Computed values

Crystal, Symmetry, Theory, Result
ZrMo₂B₄, Immm, DFT (r2SCAN), theoretical bandgap energy 0.0 eV
K₂Np₂O₇, Imma, DFT (r2SCAN), electron band mass 3.50 m₀
Nb₅Se₈, P6₃/mmc, hybrid DFT (HSE06), theoretical bandgap energy 0.0 eV
VRhPt, C2/m, DFT (r2SCAN), PDOS(EF) of vanadium 3d orbitals per eV per atom of V 0.77; PDOS(EF) of rhodium 4d orbitals per eV per atom of Rh 0.56; PDOS(EF) of platinum 5d orbitals per eV per atom of Pt 0.20